Calculated properties

α-quartz SiO2 [P3221], N on O's site next to interstitial H, charge +1, spin 1/2, about C1 symmetry, nucleus: O with 2 Si at 1.58 to 1.62 Å, 2.77 Å from the atom with the most spin by r2SCAN on HSE06 geometries (remark: in a test radical the isotropic part was over 25% off the all-electron value) → isotropic ¹⁷O hyperfine coupling a -1.24 MHz, axial ¹⁷O hyperfine coupling b (A∥ = a + 2b) -5.14 MHz
polar orthorhombic HfO2 [Pca21, orthorhombic], substitutional Al impurity at the Hf site (Al(Hf)), charge +1, spin 1, about C1 symmetry, nucleus: O with 3 Hf at 2.02 to 2.20 Å, 2.65 Å from the atom with the most spin by DD-PBE0 on HSE06 geometries (remark: a lower, rearranged state exists; the electron may be partly the host's own) → isotropic ¹⁷O hyperfine coupling a -4.20 MHz, axial ¹⁷O hyperfine coupling b (A∥ = a + 2b) -5.23 MHz, quadrupole coupling eQVzz/h of ¹⁷O 1.89 MHz, net spin on the atom (in its Voronoi cell) 0.060 electrons